According to r2SCAN, Mg$_3$Sn$_2$S$_2$Te$_3$ [No. 160] has a volume per atom of 25.4 Å3/atom.
At the rSCAN level, FeIr$_3$ [No. 221] (remark: not the ground state; doubtful) shows a volume per atom of 13.3 Å3/atom.